Calculated properties

* Cr₅O₁₂ (Pbcn), element: Li: r2SCAN+U theoretical band gap after filling with lithium 0.65 eV
* AgNiMn₃O₈ (R3̄m), element: Li: r2SCAN+U theoretical band gap after filling with lithium 0.78 eV
* ReO3-type FeF₃ (Pm3̄m): r2SCAN+U theoretical band gap after filling with lithium 3.44 eV
* CoCrO₃(PO₄) (P2₁), element: Li: r2SCAN+U theoretical band gap after filling with lithium 1.64 eV
* LuCrO4 (I41/amd): r2SCAN+U theoretical band gap after filling with lithium 1.79 eV
* NiIrF₆ (R3̄): r2SCAN+U theoretical band gap after filling with lithium 2.52 eV
* Fe₂Cr₃O₁₂ (Pbcn), element: Li: r2SCAN+U theoretical band gap after filling with lithium 0.31 eV
* NiInF₆ (P1̄), element: Li: r2SCAN+U theoretical band gap after filling with lithium 4.54 eV
* CuV2O6 (P-1), element: Li: r2SCAN meta-GGA theoretical band gap after filling with lithium 1.03 eV
* MnAsO4 (C2/c), element: Li: r2SCAN+U theoretical band gap after filling with lithium 2.68 eV
* MgFeF6 (P-1): r2SCAN+U theoretical band gap after filling with lithium 4.14 eV